| crystal | system | theory | remark | smallest bonded Ni–Al distance [Å] | Ni-Al bond length (max) [Å] | shortest Ni–Ni bond length [Å] | longest Ni–Ni bond length [Å] | length of the Ni-C bond to the adsorbed species [Å] |
|---|---|---|---|---|---|---|---|---|
| NiAl(110) (clean surface) | surface Ni atom (bonded to 6 Al and 3 Ni, and to C of the adsorbate; 0.1 Å below the adsorbate-free surface's top heavy atom; one of 2 alike) beside reacted Cr(CO)6 (split into C5CrO5 (on Al and Ni) and CO (on Ni)), surface coverage 1.08 nm⁻² | r2SCAN+rVV10 | other products may be lower | 2.36 | 2.62 | 2.63 | 2.86 | 1.86 |